formula, case, theory, remark, isotropic component of the aluminum-27 hyperfine interaction [MHz], ²⁷Al dipolar hyperfine coupling b (A∥ = a_iso + 2b) [MHz]
aluminium nitride, "palladium substitutional on aluminum, charge +1, spin 1, about C3v symmetry, nucleus: Al with 4 N at 1.88 to 1.98 Å, 4.82 Å from the atom with the most spin", r2SCAN on HSE06 geometries, the isotropic part lacks core polarization, 0.08, 0.17